Calculated properties

| Crystal | Space group | Case | Method | Result |
|---|---|---|---|---|
| calcite-type MgCO3 | - | - | HSE06 | calculated smallest direct gap 7.636 eV |
| LiLa2RuO6 | P21/c | (010) in-plane biaxial strain of -0.75% | PBE+rVV10L | calculated band-gap energy 0.35 eV |